First-principles data

Crystal  Symmetry  Method  Result
VCo<sub>2</sub>Zn  P4/mmm  DFT-r2SCAN  ρ<sub>calc</sub> 8.479 g/cm³; mean NN distance 2.441 Å; unit cell dimension a 2.888 Å; length of lattice vector c 5.501 Å; Co-site bond length averaged over the 12 nearest neighbours 2.580 Å
YAl<sub>3</sub>Si<sub>2</sub>O<sub>10</sub>  Pnn2  DFT-r2SCAN  ρ<sub>calc</sub> 3.323 g/cm³; mean NN distance 1.721 Å; unit cell dimension a 8.020 Å; b lattice parameter 8.079 Å; length of lattice vector c 5.954 Å; Y-site bond length averaged over the 6 nearest neighbours 2.185 Å
La<sub>4</sub>As  Pm-3m  DFT-r2SCAN  ρ<sub>calc</sub> 5.217 g/cm³; mean NN distance 3.170 Å; unit cell dimension a 5.855 Å; La-site bond distance averaged over the first neighbor shell 3.736 Å
ordered HgS<sub>0.8</sub>Te<sub>0.2</sub>  R3m  DFT-r2SCAN  ρ<sub>calc</sub> 7.518 g/cm³; mean NN distance 2.589 Å; unit cell dimension a 4.278 Å; length of lattice vector c 52.64 Å; Hg-site bond length averaged over the 4 nearest neighbours 2.628 Å